{"compound": "CuMn₁₅Se₁₅I", "space_group": "Cm, no. 8", "method": "hybrid DFT (HSE06)", "magnetization M [μB per atom]": 0.00}
{"compound": "CsRbCd₂Cl₆", "space_group": "Pmn2₁, no. 31", "method": "r²SCAN+rVV10", "hydrogenic donor binding energy [meV]": 74.09, "orbit radius of a donor electron in the hydrogenic model [Å]": 11.1, "static relative permittivity ε_r screening a point charge": 9.6}
{"compound": "Fe5GaB2", "space_group": "I4/mcm", "method": "DFT (r2SCAN)", "formation energy from the elements [eV per atom]": -0.16}
{"compound": "Gd₇Ti₅O₂₀", "space_group": "P1, no. 1", "method": "hybrid DFT (HSE06)", "calculated bandgap energy [eV]": 2.25}